Computed values

SiMe3Cl adsorbed on bare tetragonal SrTiO3(001), SrO-ended, coverage 0.83 per nm², reacted: split into SiC3H9 (on O) and Cl (on Sr), 1 Si-Cl bond opened | r²SCAN+rVV10 (remark: not checked against measurements; the real surface's reconstruction is left out; other products may be lower) | reactive adsorption energy from the gas (negative if exothermic): -2.82 eV